First-principles data

InScY2N4 in P4/mmm, ε_biax = -0.5% in the (001) plane; PET-MAD-S 1.6 (machine-learned potential); volume: 13.3 Å³/atom